First-principles data

HSE06 with spin-orbit coupling gives BiSb3S6 (space group P2_1/m, monoclinic) (donors: 5, acceptors: 5, bias: 0.3) a calculated minimum direct gap minus fundamental gap of 0.00 eV and an n-side electron DOS mass of 1.11 m₀.

HSE06 with spin-orbit coupling predicts that SrSe3 (space group Pc, monoclinic) (plane: (1 0 -1), donors: 10, acceptors: 10, bias: 0.3, permittivity: 13.6) has a calculated minimum direct gap minus fundamental gap of 0.04 eV and an n-side electron DOS mass of 1.28 m₀.

r2SCAN with spin-orbit coupling predicts that antiperovskite Ca3BiN (space group Pm-3m) (donors: 5, acceptors: 5, bias: 0.3) has a calculated minimum direct gap minus fundamental gap of 0.00 eV and an n-side electron DOS mass of 0.53 m₀.

HSE06 with spin-orbit coupling gives MgMoN2 (space group P6_3/mmc, hexagonal) (plane: (1 1 0), donors: 5, acceptors: 5, bias: 0.3) a calculated minimum direct gap minus fundamental gap of 1.09 eV and an n-side electron DOS mass of 2.65 m₀.